Relaxed structures from a DFT study of vanadium (V, which isn't a vacancy) on Al's site in GaAl7N8 (Cm)

They can include metastable forms and reference structures, such as a clean host or a free molecule. Learned potentials proposed many of the starting structures, and made any amorphous part.

A periodic cell (Al27Ga4N32V, charge -4, atomic moments summing to 1.9 μB), relaxed in r2SCAN with forces of up to 0.24 eV/Å left:
64
Lattice="-5.0094 -6.2314 -5.3961 5.0094 -6.2314 5.3961 -5.0098 -6.2314 5.3975" pbc="T T T"
Al -4.993 -7.807 -2.681
N -4.314 -9.308 -1.842
Al -2.443 -9.343 -1.768
N -4.416 -6.251 -1.792
Al -2.52 -6.252 -1.784
Al -2.474 -3.127 -1.806
Al -5.051 -12.311 0.019
N -1.769 -9.329 -0.014
Al -4.996 -6.28 -0.003
N -1.973 -6.247 0.02
Ga -0.04 -6.191 0.006
N -1.918 -3.101 0.029
Al -0.012 -3.115 0.015
Ga -5.084 -9.601 0.16
V -7.184 -10.673 0.781
Al -2.24 -10.914 0.931
N 0.479 -10.908 0.938
Al -2.461 -7.839 0.894
N -4.327 -7.748 0.898
Al -2.522 -4.685 0.878
N 0.61 -1.612 0.93
N 0.51 -7.68 1.025
N 0.583 -4.618 0.963
N -4.038 -11.103 1.059
Al -5.021 -10.866 2.631
Al -5.023 -7.862 2.625
N -6.915 -14.007 2.696
Al -5.032 -13.98 2.65
N -1.889 -14.007 2.662
Al 0.066 -10.906 2.709
N -1.914 -7.827 2.712
N -1.933 -4.675 2.663
N -1.816 -10.906 2.8
Al -0.031 -7.759 2.761
Al -0.024 -4.628 2.807
N -6.872 -10.95 2.929
N -4.537 -15.59 3.392
Al -2.621 -15.563 3.475
N -4.394 -6.262 3.5
N -4.382 -12.47 3.584
Al -2.491 -12.472 3.612
Al -2.507 -9.368 3.618
N -4.396 -9.344 3.635
N 0.637 -9.326 3.574
Al -2.504 -6.253 3.593
N 0.603 -6.212 3.618
Al 2.488 -6.229 3.622
N -2.782 -15.338 5.218
N -1.904 -6.427 5.322
Al -4.718 -15.538 5.37
N -1.899 -12.454 5.427
N -1.961 -9.389 5.425
Ga -0.011 -9.325 5.403
N 3.146 -6.268 5.358
Ga -4.93 -6.236 5.376
Al -2.593 -13.971 6.342
N 0.599 -10.952 6.272
Al -2.538 -10.919 6.323
Al -2.517 -7.811 6.309
N 0.606 -7.724 6.279
Al 2.494 -7.746 6.275
Al -0.037 -10.947 8.044
N -1.918 -13.996 8.12
N -1.923 -10.932 8.096

A periodic cell (Al27Ga4N32V, charge -4, atomic moments summing to 2.9 μB), relaxed in r2SCAN with forces of up to 0.19 eV/Å left:
64
Lattice="-5.0094 -6.2314 -5.3961 5.0094 -6.2314 5.3961 -5.0098 -6.2314 5.3975" pbc="T T T"
Al -4.996 -7.813 -2.689
Al -2.475 -3.134 -1.888
N -4.339 -9.333 -1.834
Al -2.45 -9.348 -1.757
N -4.417 -6.255 -1.793
Al -2.516 -6.258 -1.786
Al -5.018 -12.368 0.045
N -1.786 -9.328 -0.006
Al -5.004 -6.292 0.001
N -1.989 -6.261 0.023
Ga -0.052 -6.207 0.009
N -1.923 -3.103 -0.015
Al -0.02 -3.109 -0.005
Ga -5.098 -9.573 0.129
V -7.267 -10.649 0.814
Al -2.252 -10.911 0.938
N 0.46 -10.892 0.941
N -4.362 -7.785 0.912
Al -2.473 -7.846 0.91
Al -2.518 -4.68 0.858
N 0.588 -4.616 0.931
N 0.617 -1.608 0.92
N -4.067 -11.094 1.053
N 0.495 -7.672 1.05
N -1.88 -14.01 2.635
N -1.905 -4.67 2.635
N -6.922 -14.021 2.7
Al -5.034 -14.002 2.657
Al -4.98 -10.92 2.673
Al 0.053 -10.9 2.712
Al -5.001 -7.822 2.666
N -1.933 -7.806 2.728
Al -0.007 -4.64 2.748
N -1.832 -10.911 2.807
Al -0.05 -7.756 2.778
N -6.818 -10.977 2.94
N -4.546 -15.607 3.388
Al -2.625 -15.575 3.452
N -4.38 -6.243 3.519
N -4.367 -12.504 3.596
Al -2.477 -12.5 3.626
Al -2.504 -9.359 3.623
N -4.396 -9.348 3.618
N 0.627 -9.325 3.582
Al -2.489 -6.201 3.633
N 0.598 -6.198 3.629
Al 2.488 -6.215 3.625
N -2.761 -15.22 5.149
N -1.85 -6.433 5.335
Al -4.68 -15.519 5.364
N -1.896 -12.446 5.439
N -1.96 -9.384 5.428
Ga -0.009 -9.341 5.407
N 3.132 -6.26 5.361
Ga -4.94 -6.22 5.384
N 0.603 -10.969 6.276
Al -2.533 -10.916 6.313
Al -2.508 -7.804 6.307
Al 2.508 -7.761 6.26
N 0.622 -7.749 6.292
Al -2.607 -13.972 6.372
Al -0.044 -10.953 8.043
N -1.886 -13.959 8.132
N -1.933 -10.925 8.092

A periodic cell (Al27Ga4N32V, charge -3, atomic moments summing to 2.4 μB), relaxed in r2SCAN with forces of up to 0.22 eV/Å left:
64
Lattice="-5.0094 -6.2314 -5.3961 5.0094 -6.2314 5.3961 -5.0098 -6.2314 5.3975" pbc="T T T"
Al -4.983 -7.811 -2.684
N -4.329 -9.34 -1.835
Al -2.441 -9.347 -1.768
N -4.413 -6.25 -1.791
Al -2.512 -6.232 -1.8
Al -2.469 -3.132 -1.807
Ga -9.961 -12.453 -0.001
Al -4.995 -12.407 0.036
N -1.792 -9.337 -0.007
Al -4.993 -6.287 0.003
N -1.992 -6.244 0.016
Ga -0.057 -6.195 0.008
N -1.907 -3.11 0.021
Al -0.003 -3.106 0.003
Ga -5.063 -9.55 0.099
V -7.268 -10.66 0.764
Al -2.294 -10.915 0.926
N 0.489 -10.896 0.943
N -4.361 -7.789 0.916
Al -2.47 -7.842 0.897
Al -2.517 -4.683 0.893
N 0.595 -4.615 0.933
N 0.623 -1.603 0.922
N -4.116 -11.09 1.042
N 0.489 -7.668 1.036
N -6.921 -14.006 2.697
Al -5.036 -14.001 2.661
N -1.875 -14.01 2.662
Al -4.973 -10.925 2.691
Al 0.044 -10.908 2.708
Al -5.001 -7.816 2.669
N -1.926 -7.818 2.718
N -1.91 -4.664 2.682
Al 0 -4.643 2.742
N -1.843 -10.909 2.783
Al -0.043 -7.762 2.769
N -6.827 -10.934 2.884
N -4.542 -15.598 3.407
Al -2.629 -15.548 3.479
N -4.382 -6.242 3.529
N -4.371 -12.5 3.597
Al -2.48 -12.483 3.616
Al -2.507 -9.364 3.615
N -4.402 -9.346 3.614
N 0.638 -9.333 3.573
Al -2.487 -6.238 3.606
N 0.601 -6.205 3.623
Al 2.493 -6.238 3.608
N -2.799 -15.298 5.223
N -1.843 -6.392 5.332
Al -4.736 -15.525 5.375
N -1.892 -12.44 5.423
N -1.953 -9.372 5.417
Ga -0.003 -9.35 5.404
N 3.12 -6.267 5.359
Al -2.624 -13.926 6.336
N 0.606 -10.968 6.287
Al -2.525 -10.906 6.311
Al -2.5 -7.788 6.302
N 0.628 -7.763 6.298
Al 2.513 -7.766 6.281
N -1.901 -14.011 8.099
N -1.928 -10.935 8.091
Al -0.041 -10.945 8.052

A periodic cell (Al27Ga4N32V, charge -3, atomic moments summing to 3.5 μB), relaxed in r2SCAN with forces of up to 0.16 eV/Å left:
64
Lattice="-5.0094 -6.2314 -5.3961 5.0094 -6.2314 5.3961 -5.0098 -6.2314 5.3975" pbc="T T T"
Al -5.025 -7.81 -2.688
Al -2.494 -3.132 -1.889
N -4.39 -9.359 -1.817
Al -2.504 -9.352 -1.779
N -4.441 -6.258 -1.779
Al -2.533 -6.274 -1.765
N -6.973 -9.013 -0.267
Al -5.022 -12.442 0.014
N -1.884 -9.336 -0.006
Al -5.03 -6.262 0.019
N -1.98 -6.275 0.048
Ga -0.034 -6.228 -0.017
N -1.921 -3.099 -0.013
Al -0.019 -3.114 -0.01
Ga -5.119 -9.429 0.08
Al -2.374 -10.919 0.923
N 0.44 -10.881 0.92
N -4.393 -7.775 0.925
Al -2.515 -7.828 0.922
N 0.579 -7.789 0.931
Al -2.51 -4.673 0.866
N 0.59 -4.637 0.921
N 0.612 -1.608 0.929
N -4.225 -11.017 0.951
V -7.335 -10.673 0.965
N -1.9 -13.984 2.615
N -6.915 -14.041 2.715
Al -5.018 -14.005 2.692
Al -5.019 -10.899 2.671
Al 0.031 -10.907 2.702
Al -5.008 -7.809 2.692
N -1.902 -7.81 2.697
Al -0.011 -7.79 2.709
N -1.905 -4.667 2.657
Al -0.012 -4.663 2.711
N -1.876 -10.903 2.758
N -6.825 -10.989 3.023
Al -2.548 -15.551 3.494
N -4.376 -6.239 3.537
N -4.451 -15.579 3.554
N -4.366 -12.477 3.567
Al -2.479 -12.479 3.615
N -4.392 -9.34 3.611
Al -2.502 -9.348 3.618
N 0.605 -9.338 3.581
Al -2.481 -6.219 3.616
N 0.598 -6.221 3.584
Al 2.494 -6.213 3.6
N -1.84 -6.411 5.31
Al -4.961 -15.58 5.399
N -1.918 -12.43 5.433
N -1.97 -9.369 5.426
Ga -0.023 -9.344 5.406
Ga -4.971 -6.231 5.393
N 3.084 -6.246 5.362
Al -2.533 -14.039 6.333
Al -2.525 -10.906 6.314
N 0.605 -10.948 6.313
Al -2.505 -7.773 6.306
N 0.616 -7.768 6.319
Al 2.5 -7.773 6.253
N -1.881 -13.956 8.126
N -1.907 -10.898 8.101
Al -0.007 -10.919 8.094

A periodic cell (Al27Ga4N32V, charge -1, atomic moments summing to 2.5 μB), relaxed in r2SCAN with forces of up to 0.16 eV/Å left:
64
Lattice="-5.0094 -6.2314 -5.3961 5.0094 -6.2314 5.3961 -5.0098 -6.2314 5.3975" pbc="T T T"
Al -5.009 -7.784 -2.698
N -4.379 -9.348 -1.853
Al -2.488 -9.348 -1.808
N -4.434 -6.232 -1.787
Al -2.522 -6.227 -1.821
Al -2.487 -3.098 -1.758
N -6.948 -9.235 -0.075
Ga -0.005 -12.453 0.003
Ga -5.031 -9.336 -0.015
N -1.924 -9.345 -0.01
Al -0.006 -9.343 -0.004
Al -5.006 -6.229 0.01
N -1.969 -6.246 0.009
Ga -0.021 -6.232 -0.005
N -1.896 -3.098 0.036
N -4.427 -10.94 0.926
Al -2.506 -10.899 0.907
N 0.477 -10.861 0.92
N -4.399 -7.757 0.926
Al -2.511 -7.802 0.895
N 0.609 -7.814 0.915
Al -2.5 -4.672 0.898
N 0.606 -4.643 0.919
N 0.606 -1.587 0.921
V -7.458 -10.977 0.976
N -6.895 -14.029 2.711
Al -5.004 -14.016 2.702
N -1.892 -14.006 2.688
Al -4.981 -10.904 2.742
N -1.921 -10.896 2.715
Al -0.01 -10.903 2.701
Al -5.007 -7.79 2.702
N -1.893 -7.814 2.669
Al 0.002 -7.797 2.692
N -1.9 -4.667 2.692
Al -0.002 -4.672 2.698
N -6.832 -10.887 2.91
N -4.422 -15.576 3.589
Al -2.516 -15.564 3.578
N -4.365 -12.476 3.571
Al -2.477 -12.464 3.608
N -4.398 -9.328 3.61
Al -2.503 -9.336 3.609
N 0.622 -9.344 3.569
Al -2.483 -6.251 3.566
N -4.385 -6.232 3.552
N 0.611 -6.232 3.57
Al 2.503 -6.23 3.583
N -1.825 -6.384 5.278
N -1.899 -12.44 5.411
N -1.961 -9.356 5.412
Al -5.002 -9.34 5.404
Ga -0.015 -9.343 5.406
Al 0.023 -6.258 5.375
N 3.03 -6.231 5.384
Al -2.508 -14.001 6.292
Al -2.509 -10.903 6.307
N 0.616 -10.934 6.321
Al -2.505 -7.754 6.309
N 0.63 -7.766 6.326
Al 2.512 -7.78 6.308
N -1.899 -14.016 8.099
N -1.894 -10.909 8.097
Al 0.005 -10.905 8.1

A periodic cell (Al27Ga4N32V, charge +1, atomic moments summing to 0.9 μB), relaxed in r2SCAN with forces of up to 0.17 eV/Å left:
64
Lattice="-5.0094 -6.2314 -5.3961 5.0094 -6.2314 5.3961 -5.0098 -6.2314 5.3975" pbc="T T T"
Al -5.02 -7.789 -2.693
Al -2.496 -9.354 -1.8
N -4.399 -9.345 -1.833
Al -2.536 -6.265 -1.778
N -4.43 -6.23 -1.8
N -1.959 -12.458 0.001
N -6.998 -9.318 -0.018
Ga -4.994 -9.338 -0.004
N -1.911 -9.348 0.007
Al -0.013 -9.316 -0.013
N -1.964 -6.234 0.007
Ga -0.012 -6.222 0.001
N -1.906 -3.119 0.005
Al 0.001 -3.118 0.004
V -7.478 -10.887 0.901
N -4.417 -10.932 0.923
Al -2.51 -10.901 0.908
N 0.628 -10.86 0.919
N -4.41 -7.761 0.921
Al -2.509 -7.792 0.913
N 0.602 -7.814 0.924
Al -2.511 -4.672 0.905
N 0.607 -4.64 0.924
N 0.601 -1.585 0.924
N -6.917 -14.02 2.706
Al -5.016 -14.014 2.7
N -1.907 -14.02 2.7
N -6.904 -10.93 2.72
Al -4.975 -10.904 2.715
N -1.899 -10.898 2.698
Al -0.005 -10.894 2.727
Al -5.012 -7.787 2.704
N -1.903 -7.792 2.706
Al -0.005 -7.79 2.705
N -1.905 -4.672 2.704
Al -0.003 -4.672 2.7
Al -2.537 -15.575 3.547
N -4.43 -15.576 3.594
N -4.391 -12.463 3.562
Al -2.493 -12.461 3.596
N -4.422 -9.344 3.599
Al -2.515 -9.344 3.596
N 0.625 -9.343 3.564
Al 2.51 -9.328 3.613
N -4.386 -6.23 3.558
Al -2.498 -6.233 3.579
N 0.591 -6.23 3.593
Al 2.496 -6.226 3.592
N -1.909 -12.458 5.398
Al -0.003 -12.458 5.403
N -1.96 -9.349 5.395
Ga -0.008 -9.349 5.402
N -1.89 -6.252 5.411
Ga -5.021 -6.247 5.379
Al 0.04 -6.24 5.392
Al -2.525 -13.974 6.324
Al -2.511 -10.906 6.304
N 0.607 -10.936 6.321
Al -2.523 -7.819 6.319
N 0.61 -7.759 6.32
Al 2.505 -7.793 6.301
N -1.902 -14.019 8.103
N -1.907 -10.908 8.098
Al -0.01 -10.907 8.096

A periodic cell (Al27Ga4N32V, charge +2), relaxed in r2SCAN:
64
Lattice="-5.0094 -6.2314 -5.3961 5.0094 -6.2314 5.3961 -5.0098 -6.2314 5.3975" pbc="T T T"
Al -5.025 -7.834 -2.722
Al -7.523 -9.359 -1.804
N -4.383 -9.34 -1.83
Al -2.487 -9.347 -1.807
N -4.429 -6.192 -1.827
Al -2.451 -6.232 -1.806
Al -2.43 -3.114 -1.8
N -6.919 -12.459 0.007
N -6.976 -9.351 0.003
Ga -5.015 -9.346 0
N -1.899 -9.343 0.003
N -1.962 -6.23 -0.008
N -1.906 -3.115 -0.003
Ga -0.03 -0.057 -0.031
Al -2.512 -10.899 0.848
Al -7.456 -10.909 0.906
N -4.387 -10.936 0.925
N -4.4 -7.757 0.916
Al -2.509 -7.787 0.9
N 0.615 -7.815 0.919
Al -2.496 -4.67 0.909
N 0.609 -4.644 0.924
N 0.615 -1.591 0.919
N 0.593 -10.875 0.966
N -6.908 -14.012 2.702
Al -5.002 -14.02 2.7
N -1.898 -14.028 2.698
N -6.904 -10.907 2.701
Al -4.996 -10.907 2.7
N -1.82 -10.899 2.699
V 0.019 -10.9 2.696
Al -5.004 -7.786 2.698
N -1.9 -7.789 2.697
Al -0.017 -7.747 2.672
N -1.895 -4.669 2.7
Al 0.001 -4.67 2.704
N 0.607 -9.386 3.532
N -4.418 -15.582 3.6
N -4.371 -12.458 3.554
Al -2.494 -12.512 3.623
N -4.408 -9.351 3.592
Al -2.522 -9.297 3.617
N -4.385 -6.227 3.566
Al -2.487 -6.219 3.596
N 0.591 -6.239 3.6
Al 2.494 -6.23 3.584
Al -5.022 -15.529 5.375
Ga -5.012 -12.451 5.394
N -1.899 -12.462 5.401
Al -0.011 -12.457 5.446
Al -5.002 -9.359 5.399
N -1.957 -9.348 5.396
Al 0.004 -6.234 5.397
N 3.052 -6.234 5.395
Ga -0.028 -9.355 5.452
Al -2.502 -14.02 6.305
Al -2.513 -10.91 6.31
N 0.616 -10.934 6.32
Al -2.501 -7.782 6.305
N 0.61 -7.765 6.308
Al 2.5 -7.798 6.298
N -1.901 -14.02 8.1
N -1.901 -10.909 8.098
Al -0.004 -10.906 8.105

A periodic cell (Al27Ga4N32V, atomic moments summing to 1.8 μB), relaxed in r2SCAN with forces of up to 0.16 eV/Å left:
64
Lattice="-5.0094 -6.2314 -5.3961 5.0094 -6.2314 5.3961 -5.0098 -6.2314 5.3975" pbc="T T T"
Al -5.01 -7.817 -2.694
N -4.379 -9.362 -1.839
Al -2.486 -9.349 -1.805
N -4.388 -6.319 -1.751
Al -2.497 -6.252 -1.792
Al -2.468 -3.098 -1.79
N -6.959 -9.338 -0.007
Ga -5.009 -9.347 -0.006
N -1.903 -9.346 -0.002
Al -5.006 -6.249 0.024
N -1.95 -6.231 0.009
Ga -0.001 -6.228 0.003
N -1.894 -3.114 0.011
N 0.641 -10.872 0.826
Al -7.493 -10.906 0.884
N -4.409 -10.935 0.921
Al -2.513 -10.902 0.897
N -4.391 -7.772 0.933
Al -2.501 -7.795 0.907
N 0.612 -7.819 0.921
Al -2.503 -4.669 0.905
N 0.617 -4.642 0.923
N 0.612 -1.586 0.922
N -6.9 -14.023 2.696
Al -5.005 -14.015 2.699
N -1.898 -14.026 2.701
N -6.937 -10.911 2.702
Al -5.015 -10.908 2.703
N -1.971 -10.899 2.7
V 0.05 -10.902 2.703
Al -5.005 -7.79 2.702
N -1.898 -7.791 2.702
Al -0.001 -7.765 2.699
N -1.899 -4.669 2.7
Al 0 -4.671 2.699
N -4.38 -6.236 3.546
N -4.416 -15.573 3.58
Al -2.514 -15.579 3.589
N -4.395 -12.464 3.564
Al -2.496 -12.468 3.598
N -4.432 -9.347 3.602
Al -2.523 -9.341 3.595
N 0.656 -9.263 3.604
Al -2.487 -6.23 3.594
N 0.595 -6.217 3.595
Al 2.497 -6.228 3.587
Al -5.008 -15.563 5.375
N -1.903 -12.465 5.402
Al -5 -9.348 5.405
N -1.961 -9.347 5.397
Ga -0.01 -9.337 5.414
Ga -5.019 -6.243 5.374
N -1.895 -6.237 5.395
Al 0.009 -6.231 5.395
N 3.049 -6.233 5.39
Al -2.503 -14.018 6.302
Al -2.501 -10.91 6.303
N 0.611 -10.937 6.315
Al -2.503 -7.784 6.301
Al 2.507 -7.79 6.303
N 0.616 -7.749 6.324
N -1.891 -14.01 8.094
N -1.893 -10.908 8.096
Al 0.006 -10.907 8.096

A periodic cell (Al27Ga4N32V, charge -2, atomic moments summing to 3 μB), relaxed in r2SCAN with forces of up to 0.12 eV/Å left:
64
Lattice="-5.0094 -6.2314 -5.3961 5.0094 -6.2314 5.3961 -5.0098 -6.2314 5.3975" pbc="T T T"
Al -5.015 -7.728 -2.722
N -4.388 -9.344 -1.87
Al -2.5 -9.337 -1.816
Al -2.474 -6.253 -1.776
Al -2.484 -3.113 -1.799
N -4.296 -6.428 -1.638
N -6.927 -9.317 -0.016
Ga -4.991 -9.313 -0.028
N -1.912 -9.336 -0.01
Al -4.998 -6.23 0.023
N -1.925 -6.23 0.035
N -1.89 -3.122 0.02
Al 0.008 -3.118 0.008
Ga -0.027 -12.43 0.123
Al -7.466 -10.89 0.882
N -4.433 -10.927 0.883
Al -2.528 -10.905 0.9
Al -2.508 -7.791 0.921
N 0.618 -7.806 0.917
Al -2.504 -4.671 0.916
N 0.622 -4.642 0.923
N 0.653 -1.629 0.906
N -4.391 -7.766 0.972
V -0.055 -11.091 2.633
N -6.881 -14.026 2.692
Al -4.997 -14.015 2.681
N -1.922 -14.042 2.701
N -6.891 -10.917 2.703
Al -4.966 -10.907 2.695
N -2.168 -10.88 2.697
Al -5.013 -7.775 2.733
N -1.903 -7.785 2.714
Al 0.006 -7.807 2.703
N -1.905 -4.672 2.712
Al -0.004 -4.661 2.697
N -4.422 -15.558 3.567
Al -2.522 -15.577 3.598
N -4.405 -12.481 3.572
Al -2.489 -12.454 3.585
N -4.453 -9.332 3.614
Al -2.538 -9.342 3.599
N 0.697 -9.233 3.604
N -4.402 -6.233 3.594
Al -2.511 -6.231 3.611
N 0.584 -6.211 3.569
Al 2.484 -6.235 3.573
Ga 0.009 -9.377 5.346
Al -5.002 -15.55 5.375
Ga -5 -12.459 5.403
N -1.908 -12.465 5.407
N -1.949 -9.347 5.394
N -1.88 -6.241 5.393
Al 0.017 -6.239 5.375
N 3.008 -6.235 5.366
N -4.276 -17.025 6.119
Al -2.5 -14.02 6.301
Al -2.495 -10.903 6.292
Al -2.483 -7.789 6.3
N 0.612 -7.753 6.313
Al 2.497 -7.789 6.299
N 0.62 -10.936 6.35
N -1.889 -14.009 8.086
N -1.898 -10.906 8.093
Al 0.005 -10.911 8.124

A periodic cell (Al27Ga4N32V, charge -4, atomic moments summing to 2.9 μB), relaxed in r2SCAN with forces of up to 0.24 eV/Å left:
64
Lattice="-5.0094 -6.2314 -5.3961 5.0094 -6.2314 5.3961 -5.0098 -6.2314 5.3975" pbc="T T T"
Al -5.025 -7.707 -2.741
N -4.401 -9.351 -1.914
Al -2.52 -9.343 -1.845
Al -2.479 -6.226 -1.812
Al -2.455 -3.149 -1.819
N -4.304 -6.368 -1.707
N -6.834 -9.299 -0.056
N -1.96 -9.325 -0.06
Ga -4.921 -9.312 -0.047
Al -5 -6.226 -0.028
N -1.942 -6.237 0.022
Ga -0.007 -6.247 0.001
N -1.896 -3.155 0.025
Al -0.002 -3.085 0.01
Al 0.001 -9.431 0.124
Ga -0.089 -12.284 0.339
Al -2.412 -10.982 0.87
Al -7.225 -10.901 0.905
N -4.413 -10.927 0.854
Al -2.515 -7.804 0.903
N 0.626 -7.807 0.896
Al -2.524 -4.693 0.913
N 0.603 -4.637 0.895
N 0.663 -1.614 0.91
N -4.39 -7.74 0.963
V -0.265 -10.913 2.504
Al -5.027 -14.067 2.725
N -1.938 -14.068 2.687
N -6.9 -14.031 2.684
N -6.743 -10.927 2.744
Al -4.801 -10.915 2.704
N -2.398 -10.896 2.737
Al -0.038 -7.888 2.659
N -1.951 -7.775 2.709
Al -5.02 -7.746 2.742
N -1.937 -4.677 2.707
Al -0.039 -4.673 2.666
Al 2.408 -6.285 3.5
N 0.518 -6.247 3.464
N -4.446 -15.602 3.635
Al -2.54 -15.596 3.617
N -4.408 -12.546 3.589
Al -2.502 -12.494 3.59
N -4.465 -9.285 3.631
Al -2.563 -9.323 3.602
N 0.726 -9.24 3.637
N -4.433 -6.217 3.652
Al -2.53 -6.226 3.654
Ga -0.013 -9.407 5.347
N 2.679 -6.358 5.271
Al 0.16 -6.284 5.342
N -1.911 -12.48 5.404
N -1.968 -9.354 5.393
N -1.773 -6.278 5.377
N -3.962 -16.973 6.233
Al -2.498 -14.062 6.274
Al -2.516 -10.915 6.272
Al -2.474 -7.771 6.286
Al 2.437 -7.846 6.286
N 0.601 -10.963 6.36
N 0.563 -7.835 6.365
N -1.891 -14.038 8.047
N -1.925 -10.927 8.07
Al -0.017 -10.929 8.152

A periodic cell (Al27Ga4N32V, charge -3, atomic moments summing to 2.4 μB), relaxed in r2SCAN with forces of up to 0.21 eV/Å left:
64
Lattice="-5.0094 -6.2314 -5.3961 5.0094 -6.2314 5.3961 -5.0098 -6.2314 5.3975" pbc="T T T"
Al -5.031 -7.649 -2.785
N -4.397 -9.316 -1.891
Al -2.515 -9.332 -1.825
Al -2.501 -6.233 -1.781
Al -2.488 -3.124 -1.805
N -4.34 -6.332 -1.659
N -6.865 -9.297 -0.04
Ga -4.945 -9.306 -0.039
N -1.919 -9.342 -0.02
Al -4.992 -6.241 0.033
N -1.942 -6.236 0.032
Ga -0.005 -6.229 0.006
N -1.897 -3.139 0.021
Ga -0.109 -12.407 0.351
Al -2.452 -10.952 0.921
Al -7.354 -10.877 0.877
N -4.403 -10.921 0.886
Al -2.505 -7.803 0.924
N 0.622 -7.788 0.912
Al -2.517 -4.681 0.922
N 0.615 -4.655 0.914
N 0.711 -1.713 0.896
N -4.381 -7.756 0.984
V -0.077 -11.027 2.427
N -6.893 -14.012 2.702
Al -5.012 -14.021 2.697
N -1.945 -14.05 2.696
N -6.849 -10.918 2.716
Al -4.933 -10.906 2.694
N -1.921 -7.785 2.72
Al -0.012 -7.834 2.692
N -1.923 -4.675 2.715
Al -0.019 -4.648 2.687
N -2.184 -10.889 2.756
Al -5.016 -7.76 2.757
Al 2.448 -6.25 3.532
N 0.552 -6.216 3.523
N -4.433 -15.558 3.579
Al -2.526 -15.58 3.604
N -4.411 -12.488 3.576
Al -2.503 -12.476 3.593
N -4.453 -9.33 3.614
Al -2.544 -9.336 3.613
N 0.688 -9.251 3.62
N -4.425 -6.228 3.646
Al -2.533 -6.23 3.645
N 2.853 -6.289 5.302
Al -4.998 -15.554 5.404
N -1.899 -12.469 5.408
Al -5.003 -9.363 5.4
N -1.925 -9.361 5.393
Ga 0.018 -9.374 5.368
N -1.826 -6.25 5.397
Al 0.08 -6.242 5.36
N -4.107 -16.931 6.104
Al -2.495 -14.038 6.288
Al -2.501 -10.904 6.288
Al -2.461 -7.796 6.292
N 0.591 -7.772 6.334
Al 2.472 -7.803 6.29
N 0.608 -10.946 6.364
N -1.895 -14.026 8.069
N -1.913 -10.905 8.085
Al -0.006 -10.923 8.156

A periodic cell (Al27Ga4N32V, charge -3, atomic moments summing to 3.4 μB), relaxed in r2SCAN with forces of up to 0.17 eV/Å left:
64
Lattice="-5.0094 -6.2314 -5.3961 5.0094 -6.2314 5.3961 -5.0098 -6.2314 5.3975" pbc="T T T"
Al -5.018 -7.707 -2.709
N -4.395 -9.341 -1.887
Al -2.506 -9.327 -1.832
Al -2.453 -6.224 -1.803
Al -2.412 -3.124 -1.799
N -4.262 -6.378 -1.709
N -6.919 -9.324 -0.011
Ga -4.986 -9.312 -0.038
N -1.936 -9.327 -0.037
N -1.923 -6.221 0.029
N -1.869 -3.124 0.038
Ga -0.024 -12.417 0.118
Al -0.007 -9.377 0.08
N -4.429 -10.936 0.833
Al -7.418 -10.907 0.913
Al -2.513 -10.902 0.883
Al -2.513 -7.784 0.904
N 0.631 -7.809 0.916
N -4.396 -7.739 0.935
Al -2.498 -4.671 0.92
N 0.622 -4.643 0.919
N 0.637 -1.602 0.921
N -1.928 -14.058 2.706
N -6.877 -14.025 2.683
Al -4.999 -14.044 2.698
N -6.792 -10.911 2.707
Al -4.836 -10.91 2.692
N -2.41 -10.89 2.702
V -0.296 -10.909 2.677
Al -0.01 -7.876 2.685
Al -4.998 -7.759 2.71
N -1.926 -7.76 2.707
N -1.901 -4.67 2.717
Al -0.003 -4.673 2.696
N 0.579 -6.239 3.547
N -4.433 -15.582 3.617
Al -2.533 -15.588 3.614
N -4.408 -12.524 3.588
Al -2.49 -12.472 3.598
N -4.455 -9.29 3.629
Al -2.531 -9.324 3.601
N 0.788 -9.214 3.629
Al 2.478 -6.25 3.563
N -4.402 -6.225 3.591
Al -2.512 -6.22 3.619
Al 0.009 -12.416 5.345
Ga -0.006 -9.42 5.314
Ga -5.001 -12.473 5.405
N -1.916 -12.477 5.421
Al -4.992 -9.334 5.415
N -1.975 -9.332 5.413
N -1.862 -6.255 5.389
Al 0.027 -6.263 5.362
N 3.006 -6.252 5.355
N -4.212 -17.09 6.167
Al -2.495 -14.031 6.308
Al -2.497 -10.907 6.289
Al -2.492 -7.775 6.306
N 0.607 -7.779 6.32
Al 2.489 -7.8 6.301
N 0.631 -10.942 6.365
N -1.866 -14.005 8.079
N -1.905 -10.909 8.091
Al 0 -10.909 8.13

A periodic cell (Al27Ga4N32V, charge -1, atomic moments summing to 2.5 μB), relaxed in r2SCAN with forces of up to 0.10 eV/Å left:
64
Lattice="-5.0094 -6.2314 -5.3961 5.0094 -6.2314 5.3961 -5.0098 -6.2314 5.3975" pbc="T T T"
Al -5.007 -7.823 -2.684
N -4.377 -9.377 -1.845
Al -2.487 -9.351 -1.809
Al -2.503 -6.259 -1.783
Al -2.471 -3.09 -1.783
N -4.362 -6.4 -1.702
N -6.952 -9.331 -0.011
Ga -5.007 -9.338 -0.011
N -1.912 -9.342 -0.008
Al -5.009 -6.242 0.014
N -1.943 -6.231 0.019
Ga 0.001 -6.23 0.007
N -1.884 -3.113 0.023
N 0.666 -10.858 0.746
Al -7.5 -10.902 0.877
N -4.424 -10.933 0.909
Al -2.521 -10.899 0.904
N -4.394 -7.774 0.945
Al -2.508 -7.796 0.91
N 0.614 -7.816 0.92
Al -2.504 -4.668 0.906
N 0.619 -4.64 0.924
N 0.614 -1.583 0.925
N -6.899 -14.027 2.694
Al -5.008 -14.01 2.696
N -1.899 -14.026 2.703
N -6.936 -10.911 2.704
Al -5.006 -10.909 2.702
N -2.05 -10.908 2.691
V 0.062 -10.931 2.714
Al -5.003 -7.789 2.706
N -1.9 -7.794 2.703
Al 0.003 -7.786 2.704
N -1.901 -4.668 2.703
Al -0.002 -4.675 2.696
N -4.378 -6.237 3.54
N -4.42 -15.562 3.569
Al -2.52 -15.574 3.591
N -4.407 -12.468 3.572
Al -2.499 -12.456 3.596
Al -2.52 -9.36 3.587
N -4.44 -9.342 3.609
N 0.697 -9.193 3.641
Al -2.487 -6.235 3.593
N 0.593 -6.208 3.587
Al 2.493 -6.231 3.584
Al -5.01 -15.567 5.379
N -1.911 -12.467 5.406
Al -4.997 -9.343 5.409
N -1.963 -9.343 5.397
Ga -0.002 -9.343 5.388
N -1.892 -6.24 5.39
Al 0.011 -6.235 5.388
N 3.047 -6.23 5.385
Al -2.503 -14.019 6.304
Al -2.497 -10.907 6.297
N 0.616 -10.936 6.322
Al -2.501 -7.782 6.301
Al 2.503 -7.786 6.305
N 0.617 -7.74 6.333
N -1.882 -14.005 8.091
N -1.89 -10.91 8.093
Al 0.009 -10.904 8.097
Ga -0.005 -12.459 10.771
